Calculated properties

formula, space group, functional, formation energy [eV/atom]
monoclinic TiTa8W2, C2/m, DFT-r2SCAN, 0.0
rhombohedral Ta2Al4C5, R-3m, DFT-r2SCAN, -0.3
Sm2Ru3Ge5, P4/mnc, DFT-r2SCAN, -0.7
cubic La8Cu7NbO24, Pm-3m, r2SCAN+U, -2.4
Sr32NbV7N32, P1, DFT-r2SCAN, -1.1
orthorhombic MgW15Rh48, Fmm2, DFT-r2SCAN, -0.3
orthorhombic Cu8Hg3Ge4RuTe8S8, Imm2, DFT-r2SCAN, -0.2
tetragonal Mg5TeSe4, I-4, DFT-r2SCAN, -1.4
Nb2AlB6, P6/mmm, r2SCAN+rVV10, -0.5
orthorhombic BaCa2Sn2O7, Cmc21, DFT-r2SCAN, -2.6
Sr4Zr3O10, Pbca, DFT-HSE06, -3.3
orthorhombic perovskite SmScO3, -, DFT-r2SCAN, -3.8
trigonal BiGeTe3, P-31m, r2SCANh, -0.2
tetragonal LiSc3Te4, I4/mmm, DFT-r2SCAN, -1.3
TlBiO3, R3c, rev-vdW-DF2, -1.0
Zr3Pd12Cd, P4/mmm, DFT-r2SCAN, -0.7